Calculated properties

monoclinic WNi2Ir2 (space group C2/m, no. 12) by r2SCAN → field gradient Vzz (Ir) -8.24 ×10²¹ V/m², field gradient's asymmetry (Ir) 0.48, quadrupole coupling size (Ir) 163 MHz, highest NQR line (Ir) 84.3 MHz